Pd5Zr3 (P4/mmm) by TPSS → density of states N(E) averaged over approximately E_F ± 0.2 eV 0.562 states/eV per atom
Cu4Sc3 (I4/mmm), +1.6% biaxial strain in the (001) plane by DFT-PBEsol → density of states N(E) averaged over approximately E_F ± 0.2 eV 0.715 states/eV per atom, spin polarization near the Fermi level 39.55 %, largest on-site spin moment 0.218 μB, elastic strain energy 2.996 meV per atom, average in-plane stress (tensile positive) 1.791 GPa
2H-NbS2 (P63/mmc), +2.25% biaxial strain in the (0001) plane, other dimensions held by DFT (LDA) → density of states N(E) averaged over approximately E_F ± 0.2 eV 0.999 states/eV per atom
SnGaPu (P6/mmm) by PBEsol+SOC → density of states N(E) averaged over approximately E_F ± 0.2 eV 1.979 states/eV per atom, largest on-site spin moment 4.897 μB, highest atom-resolved orbital moment m_L in absolute value 2.308 μB
ordered Ge0.125Si0.875 (R-3m), +2.4% biaxial strain in the (0001) plane by vdW-DF3-opt2 → density of states N(E) averaged over approximately E_F ± 0.2 eV 0.470 states/eV per atom, elastic strain energy 11.31 meV per atom, average in-plane stress (tensile positive) 3.228 GPa
Pd2Pt2Si (Cmmm) by DFT-r2SCAN → density of states N(E) averaged over approximately E_F ± 0.2 eV 0.483 states/eV per atom
ZrReSe4 (Cmmm) by rMS-RPBEl → density of states N(E) averaged over approximately E_F ± 0.2 eV 0.616 states/eV per atom, spin polarization near the Fermi level -12.32 %, largest on-site spin moment 0.982 μB
Mo7Nb (P4/mmm), at 10 GPa by MS0 → density of states N(E) averaged over approximately E_F ± 0.2 eV 0.497 states/eV per atom
Zn6NbMn (P4/mmm) by r2SCAN+rVV10 → density of states N(E) averaged over approximately E_F ± 0.2 eV 0.366 states/eV per atom, spin polarization near the Fermi level -19.04 %, largest on-site spin moment 3.512 μB
ordered W0.5Mo0.5PAs (Cm), +2.25% biaxial strain in the (010) plane by DFT-r2SCAN → density of states N(E) averaged over approximately E_F ± 0.2 eV 0.157 states/eV per atom, elastic strain energy 17.16 meV per atom, average in-plane stress (tensile positive) 7.525 GPa
TiSn2Te2Se4 (C2/m), -1% biaxial strain in the (001) plane by rev-vdW-DF2 → density of states N(E) averaged over approximately E_F ± 0.2 eV 0.635 states/eV per atom, elastic strain energy 0.941 meV per atom, average in-plane stress (tensile positive) -0.570 GPa
Cu7Ni2 (Immm), on the lattice of Ag2Cu7 by DFT-r2SCAN → density of states N(E) averaged over approximately E_F ± 0.2 eV 0.540 states/eV per atom, spin polarization near the Fermi level -42.45 %, largest on-site spin moment 0.678 μB
PdSn4 (Ccce), +1% uniaxial strain along [100] by AM05 (remark: doubtful) → density of states N(E) averaged over approximately E_F ± 0.2 eV 0.416 states/eV per atom
CrRu2TaN4 (R3m) by DFT-r2SCAN → density of states N(E) averaged over approximately E_F ± 0.2 eV 0.331 states/eV per atom, spin polarization near the Fermi level 97.82 %, largest on-site spin moment 3.045 μB
TaZr5Si4 (P4/m), +2.4% biaxial strain in the (001) plane by DFT-r2SCAN → density of states N(E) averaged over approximately E_F ± 0.2 eV 0.615 states/eV per atom, elastic strain energy 17.78 meV per atom, average in-plane stress (tensile positive) 6.062 GPa
Li8Si (I4/mmm) by r2SCAN+rVV10 → density of states N(E) averaged over approximately E_F ± 0.2 eV 0.283 states/eV per atom
PbSe (Pm-3m) by MS-B86bl (remark: doubtful) → density of states N(E) averaged over approximately E_F ± 0.2 eV 0.432 states/eV per atom
Pt2NpGe2 (I4/mmm) by DFT-PBEsol (remark: not the ground state) → density of states N(E) averaged over approximately E_F ± 0.2 eV 1.866 states/eV per atom, spin polarization near the Fermi level 53.60 %, largest on-site spin moment 3.610 μB
Hf2NbGe2 (P4/mbm) by r2SCAN+SOC → density of states N(E) averaged over approximately E_F ± 0.2 eV 0.412 states/eV per atom
η-Sn4Au (Ccce), +3% uniaxial strain along [010] by DFT (LDA) → density of states N(E) averaged over approximately E_F ± 0.2 eV 0.426 states/eV per atom
RuTa5 (C2/m), -1% biaxial strain in the (001) plane by DFT-PBEsol → density of states N(E) averaged over approximately E_F ± 0.2 eV 0.685 states/eV per atom, elastic strain energy 3.941 meV per atom, average in-plane stress (tensile positive) -3.703 GPa
ScBaB2O6 (R-3), -1% uniaxial strain along [1-100] by DFT-PBEsol → density of states N(E) averaged over approximately E_F ± 0.2 eV 0.566 states/eV per atom, elastic strain energy 0.550 meV per atom, applied uniaxial stress (σ > 0 for tension) -1.171 GPa
MnPdP (P-62m), spins 120° order by AM05 → density of states N(E) averaged over approximately E_F ± 0.2 eV 0.601 states/eV per atom, largest on-site spin moment 2.999 μB, energy relative to the solution from a ferromagnetic initial guess 12.70 meV per Mn atom
Ca2IrO4 (I4/mmm) by BLYP → density of states N(E) averaged over approximately E_F ± 0.2 eV 0.512 states/eV per atom